Ba3Sc2WO9 [P-3m1, No. 164] by HSE06 → theoretical least direct gap 3.96 eV, theoretical band gap with spin-orbit coupling 3.79 eV, theoretical least direct gap with spin-orbit coupling 3.86 eV
RbHgF5 [C2/m, No. 12] by HSE06 → theoretical least direct gap 1.35 eV, theoretical band gap with spin-orbit coupling 1.36 eV, theoretical least direct gap with spin-orbit coupling 1.42 eV
C8H12O4S [P21, No. 4] by HSE06 → theoretical least direct gap 5.34 eV, theoretical band gap with spin-orbit coupling 5.29 eV
Al2SeSCl2 [Cm, No. 8] by HSE06 → theoretical least direct gap 4.61 eV, theoretical band gap with spin-orbit coupling 4.50 eV